Computed values

crystal, system, method, remark, result
AlSb(110) clean surface, "neutral Ga atom on Al's site, 1.61 nm² supercell", HSE06-D3(BJ)//r2SCAN+rVV10, r2SCAN+rVV10 missed its lab check, "surface segregation energy from the 6th atomic layer, negative if favorable -0.18 eV; segregation energy from the sixth atomic layer to the second atomic layer, negative if favourable 0.04 eV; segregation energy from the sixth atomic layer to the third atomic layer, negative if favourable 0.00 eV; segregation energy from the sixth to the fourth atomic layer, negative if favourable 0.00 eV"
hydrogen-passivated germanium (110) surface, "neutral Bi atom on Ge's site, 1.36 nm² supercell", HSE06-D3(BJ)//r2SCAN+rVV10, r2SCAN+rVV10 missed its lab check, "surface segregation energy from the 6th atomic layer, negative if favorable -0.12 eV; segregation energy from the sixth atomic layer to the second atomic layer, negative if favourable -0.10 eV; segregation energy from the sixth atomic layer to the third atomic layer, negative if favourable 0.01 eV; segregation energy from the sixth to the fourth atomic layer, negative if favourable -0.02 eV; ΔE_seg (6th layer → top layer, H from the top-layer site lost as ½ H2(g)), negative when favorable -1.67 eV"